[DFT-r2SCAN] NiIn₄ (R3̄m, no. 166): lattice parameter a = 7.029 Å, c-axis lattice parameter = 8.546 Å
[DFT-HSE06] Mg₆AuBi₂ (P6̄2m, no. 189), (101̄0) face, film 19.8 angstroms in thickness: computed VBM–CBM gap = 0.00 eV
[DFT-PBEsol] A15 V3Pt (Pm-3n), Al substituting for Pt, 25% Al: mean density of states in a window of roughly ±0.4 eV centred on EF = 1.066 states/eV per atom
[DFT-r2SCAN] Mn₂Fe₅Co (I4mm, no. 107), (100) face, film 5.9 angstroms in thickness (remark: doubtful): work function Φ = 4.48 eV
[DFT-r2SCAN] Ca₂PbSnO₆ (P2₁/c, no. 14), (010) face, film 8.7 angstroms in thickness: computed direct gap Eg,dir = 1.319 eV
[vdW-DF-C09] CaRh₃GaGe (P6̄m2, no. 187), neutral Ca monovacancy, 36-atom simulation cell: mean density of states in a window of roughly ±0.4 eV centred on EF = 0.535 states/eV per atom
[DFT-HSE06] Ti₂N₂O (Cmc2₁, no. 36): lattice parameter a = 10.01 Å, b = 5.985 Å, c-axis lattice parameter = 5.406 Å, theoretical density = 2.865 g/cm3, mean nearest-neighbour (NN) spacing = 1.839 Å, closest atom–atom distance = 1.805 Å
[HISS] Y₂AgSn (P4/mmm, no. 123), Pt atom occupying an Ag lattice site, 25% Pt substitution: mean density of states in a window of roughly ±0.4 eV centred on EF = 0.472 states/eV per atom
[DFT-r2SCAN] La2RuPt3P4 (P-4m2), neutral La vacancy, 30-atom cell: average outward movement of the atoms coordinating the defect site = -0.020 Å, largest host-atom relaxation distance = 0.084 Å
[DFT-PBEsol] Ca₂Ag₄ZnAl₃ (P4̄m2, no. 115), neutral interstitial O atom, 30-atom simulation cell: mean density of states in a window of roughly ±0.4 eV centred on EF = 0.437 states/eV per atom
[DFT-r2SCAN] ordered PtSe₁.₅Te₀.₅ (C2/m, no. 12): mean density of states in a window of roughly ±0.4 eV centred on EF = 0.275 states/eV per atom
[optB88-vdW] Ta2Ru2GaAl (Amm2): computed VBM–CBM gap = 0.00 eV